Computed values

## TlBa3US6 (#167), at 300 K
r²SCAN+rVV10 results
frequency below which phonons contribute 50% of κ_L in 100 nm grains: 39 cm^-1
frequency below which phonons contribute 90% of κ_L in 100 nm grains: 167 cm^-1

## Ca4O3F2 (C2/m), at 600 K
r2SCAN meta-GGA results
frequency below which phonons contribute 50% of κ_L in 100 nm grains: 108 cm^-1
frequency below which phonons contribute 90% of κ_L in 100 nm grains: 241 cm^-1

## ScV(PO4)2 (C2/m), at 300 K
r²SCAN+U results
frequency below which phonons contribute 50% of κ_L in 100 nm grains: 123 cm^-1
frequency below which phonons contribute 90% of κ_L in 100 nm grains: 283 cm^-1

## weberite-type Ag2NiCrF7 (#74), at 300 K
r²SCAN+U results
frequency below which phonons contribute 50% of κ_L in 100 nm grains: 96 cm^-1
frequency below which phonons contribute 90% of κ_L in 100 nm grains: 440 cm^-1

## CuMoO3F2 (P21/m), at 300 K
r2SCAN meta-GGA results
frequency below which phonons contribute 50% of κ_L in 100 nm grains: 103 cm^-1
frequency below which phonons contribute 90% of κ_L in 100 nm grains: 612 cm^-1

## RbIn3S5 (#10), at 300 K
r²SCAN+rVV10 results
frequency below which phonons contribute 50% of κ_L in 100 nm grains: 65 cm^-1
frequency below which phonons contribute 90% of κ_L in 100 nm grains: 226 cm^-1

## MgZn2P2 (P-3m1), at 300 K
r2SCAN meta-GGA results
frequency below which phonons contribute 50% of κ_L in 100 nm grains: 76 cm^-1
frequency below which phonons contribute 90% of κ_L in 100 nm grains: 167 cm^-1

## YCuS2 (#156), at 300 K
r2SCAN meta-GGA results
frequency below which phonons contribute 50% of κ_L in 100 nm grains: 57 cm^-1
frequency below which phonons contribute 90% of κ_L in 100 nm grains: 141 cm^-1

## SrGa2Si2O8 (#14), at 300 K
r2SCAN meta-GGA results
frequency below which phonons contribute 50% of κ_L in 100 nm grains: 55 cm^-1
frequency below which phonons contribute 90% of κ_L in 100 nm grains: 163 cm^-1

## Ga(SO4)F (#2), at 600 K
r2SCAN meta-GGA results
frequency below which phonons contribute 50% of κ_L in 100 nm grains: 89 cm^-1
frequency below which phonons contribute 90% of κ_L in 100 nm grains: 306 cm^-1

## Ba6Te5Se (#12), at 300 K
r²SCAN+rVV10 results
frequency below which phonons contribute 50% of κ_L in 100 nm grains: 50 cm^-1
frequency below which phonons contribute 90% of κ_L in 100 nm grains: 85 cm^-1

## beta-ZnB4O7, at 300 K
r2SCAN meta-GGA results
frequency below which phonons contribute 50% of κ_L in 100 nm grains: 140 cm^-1
frequency below which phonons contribute 90% of κ_L in 100 nm grains: 495 cm^-1

## Mg3In2Se6 (#146), at 300 K
r²SCAN+rVV10 results
frequency below which phonons contribute 50% of κ_L in 100 nm grains: 37 cm^-1
frequency below which phonons contribute 90% of κ_L in 100 nm grains: 99 cm^-1

## BaCuCrTe3 (#11), at 300 K
r²SCAN+rVV10 results
frequency below which phonons contribute 50% of κ_L in 100 nm grains: 42 cm^-1
frequency below which phonons contribute 90% of κ_L in 100 nm grains: 93 cm^-1

## Ca3Mg2Cu2As4 (P-3m1), at 300 K
r2SCAN meta-GGA results
frequency below which phonons contribute 50% of κ_L in 100 nm grains: 82 cm^-1
frequency below which phonons contribute 90% of κ_L in 100 nm grains: 145 cm^-1

## Sr3V2H2O5 (Immm), at 300 K
r2SCAN meta-GGA results
frequency below which phonons contribute 50% of κ_L in 100 nm grains: 107 cm^-1
frequency below which phonons contribute 90% of κ_L in 100 nm grains: 397 cm^-1

## CaHfO3 (R-3), at 300 K
r2SCAN meta-GGA results
frequency below which phonons contribute 50% of κ_L in 100 nm grains: 78 cm^-1
frequency below which phonons contribute 90% of κ_L in 100 nm grains: 225 cm^-1

## DyAgTe2 (#113), at 300 K
r²SCAN+rVV10 results
frequency below which phonons contribute 50% of κ_L in 100 nm grains: 32 cm^-1
frequency below which phonons contribute 90% of κ_L in 100 nm grains: 92 cm^-1

## SrHfTe3 (#12), at 600 K
r²SCAN+rVV10 results
frequency below which phonons contribute 50% of κ_L in 100 nm grains: 31 cm^-1
frequency below which phonons contribute 90% of κ_L in 100 nm grains: 100 cm^-1

## Na6CdO4 (#137), at 300 K
r2SCAN meta-GGA results
frequency below which phonons contribute 50% of κ_L in 100 nm grains: 60 cm^-1
frequency below which phonons contribute 90% of κ_L in 100 nm grains: 210 cm^-1

## ν-DyBO3 (P-1), at 600 K
r2SCAN meta-GGA results
frequency below which phonons contribute 50% of κ_L in 100 nm grains: 66 cm^-1
frequency below which phonons contribute 90% of κ_L in 100 nm grains: 273 cm^-1

## RbNb2PS10 (#7), at 300 K
r2SCAN meta-GGA results
frequency below which phonons contribute 50% of κ_L in 100 nm grains: 70 cm^-1
frequency below which phonons contribute 90% of κ_L in 100 nm grains: 240 cm^-1

## Ba2SrIn2As4 (#12), at 300 K
r²SCAN+rVV10 results
frequency below which phonons contribute 50% of κ_L in 100 nm grains: 44 cm^-1
frequency below which phonons contribute 90% of κ_L in 100 nm grains: 101 cm^-1

## Ca2BrClF2 (P4mm), at 300 K
r²SCAN+rVV10 results
frequency below which phonons contribute 50% of κ_L in 100 nm grains: 86 cm^-1
frequency below which phonons contribute 90% of κ_L in 100 nm grains: 259 cm^-1

## Sn3O4 (#55), at 300 K
r2SCAN meta-GGA results
frequency below which phonons contribute 50% of κ_L in 100 nm grains: 68 cm^-1
frequency below which phonons contribute 90% of κ_L in 100 nm grains: 232 cm^-1

## YSb3O9 (P21/m), at 600 K
r2SCAN meta-GGA results
frequency below which phonons contribute 50% of κ_L in 100 nm grains: 87 cm^-1
frequency below which phonons contribute 90% of κ_L in 100 nm grains: 223 cm^-1

## CaGaB3O7 (#67), at 600 K
r2SCAN meta-GGA results
frequency below which phonons contribute 50% of κ_L in 100 nm grains: 178 cm^-1
frequency below which phonons contribute 90% of κ_L in 100 nm grains: 693 cm^-1

## Ga2Se3 (#109), at 300 K
r²SCAN+rVV10 results
frequency below which phonons contribute 50% of κ_L in 100 nm grains: 41 cm^-1
frequency below which phonons contribute 90% of κ_L in 100 nm grains: 144 cm^-1

## BaHgO2 (#166), at 600 K
r2SCAN meta-GGA results
frequency below which phonons contribute 50% of κ_L in 100 nm grains: 37 cm^-1
frequency below which phonons contribute 90% of κ_L in 100 nm grains: 112 cm^-1

## CuAuIn2S4 (#42), at 300 K
r2SCAN meta-GGA results
frequency below which phonons contribute 50% of κ_L in 100 nm grains: 41 cm^-1
frequency below which phonons contribute 90% of κ_L in 100 nm grains: 83 cm^-1

## SrGa2O4 (P21/c), at 600 K
r2SCAN meta-GGA results
frequency below which phonons contribute 50% of κ_L in 100 nm grains: 42 cm^-1
frequency below which phonons contribute 90% of κ_L in 100 nm grains: 240 cm^-1

## SrGa4S7 (Pmn21), at 300 K
r2SCAN meta-GGA results
frequency below which phonons contribute 50% of κ_L in 100 nm grains: 35 cm^-1
frequency below which phonons contribute 90% of κ_L in 100 nm grains: 155 cm^-1